At the DFT-HSE06 level, CoCu₃Al (No. 107) shows a density of states within about 0.2 eV of the Fermi energy of 0.265 states/eV per atom, a spin polarisation in the vicinity of the Fermi level of -19.64 % and a largest atomic spin magnetic moment of 2.199 μ_B.
According to DFT-HSE06, the (0001) surface of Fe4Co3 (R-3m) (17.0 Å film) (remark: doubtful) has a density of states within about 0.2 eV of the Fermi energy of 0.262 states/eV per atom and a spin polarisation in the vicinity of the Fermi level of -10.81 %.
At the DFT-HSE06 level, the (100) surface of CaRuCuSi2 (I-4m2) (8.0 Å film) shows a density of states within about 0.2 eV of the Fermi energy of 0.411 states/eV per atom.
At the DFT-r2SCAN level, ScPtPdIn (110) (No. 216) (thickness t = 9.2 Å) (remark: doubtful) shows a density of states within about 0.2 eV of the Fermi energy of 0.465 states/eV per atom.
According to DFT-PBEsol, the (100) surface of BaMgPt2Al (I-4m2) (8.6 Å film) (remark: doubtful) has a density of states within about 0.2 eV of the Fermi energy of 0.476 states/eV per atom.
At the rev-vdW-DF2 level, CrRh₈ (110) (No. 139) (thickness t = 11.3 Å) shows a density of states within about 0.2 eV of the Fermi energy of 1.270 states/eV per atom.
According to HSE06+D3(BJ), a 2D sheet of Ni₅AlSe₂ (No. 139) (3-layer stack) has a density of states within about 0.2 eV of the Fermi energy of 0.277 states/eV per atom.
At the DFT-HSE06 level, Ti₃Ru₄Al (No. 139) shows a density of states within about 0.2 eV of the Fermi energy of 0.289 states/eV per atom.
At the DFT-PBEsol level, a (010)-oriented slab of TiMo₃ (approx. thickness: 9 Å, orientation: {110} (parent cubic basis), substitution: Al for outermost Ti) shows a density of states within about 0.2 eV of the Fermi energy of 0.743 states/eV per atom.
At the DFT-HSE06 level, the (110) surface of Zr2MnCu (P4/mmm) (9.0 Å film) shows a density of states within about 0.2 eV of the Fermi energy of 0.613 states/eV per atom.
At the MS-B86bl level, SrZn₂Al₅ (No. 71) shows a density of states within about 0.2 eV of the Fermi energy of 0.246 states/eV per atom.
At the DFT-PBEsol level, the (10-11) surface of SrZn2 (P6/mmm) (14.2 Å film) shows a density of states within about 0.2 eV of the Fermi energy of 0.860 states/eV per atom.
At the r2SCAN-L level, Ti₃InN (No. 12) shows a density of states within about 0.2 eV of the Fermi energy of 0.662 states/eV per atom.
According to PBEsol+SOC, TiVRuSn (110) (No. 216) (thickness t = 4.4 Å) has a density of states within about 0.2 eV of the Fermi energy of 0.890 states/eV per atom, a largest atomic spin magnetic moment of 2.117 μ_B and a maximum on-site orbital magnetic moment (absolute value) of 0.023 μ_B.
According to DFT-r2SCAN, HfRhNiSn (110) (No. 216) (thickness t = 4.5 Å) has a density of states within about 0.2 eV of the Fermi energy of 0.850 states/eV per atom.
At the DFT-PBEsol level, fluorite-type SmH₂ (311) (thickness t = 8.2 Å) shows a density of states within about 0.2 eV of the Fermi energy of 2.763 states/eV per atom, a spin polarisation in the vicinity of the Fermi level of 97.15 % and a largest atomic spin magnetic moment of 5.409 μ_B.